a-Al2O3 with OH coverage of 7.2 nm⁻², Cl atom (no bond to the surface; accepting 3 H bonds from O) of reacted SiMe3Cl (split into C3H9Si (on O) and Cl (with no bond to the surface)), coverage 0.90 per nm² by PBEsol ΔSCF on r2SCAN+rVV10 geometries (remark: its lab check passed, but had no case like this; one small patch, and a learned potential made the glass; the surface is metastable, as it has a lower form; other products may be lower) => core-level Cl 2p3/2 binding energy (from the vacuum level of the adsorbate-free surface, calibrated to one measured line) 203.23 eV
amorphous In-Zn oxide (In:Zn = 1:1), Zn atom (bonded to 4 O; 3.74 Å from the defect) at an O vacancy (charge +2; the missing O was bonded to 1 In and 3 Zn; nearest metals Zn at 1.9 Å, In at 2.1 Å, Zn at 2.2 Å, Zn at 3.1 Å and Zn at 3.2 Å) by LAK on r2SCAN geometries (remark: such values missed their lab check; a learned potential made the glass) => quadrupole coupling C_Q of ⁶⁷Zn -15.4 MHz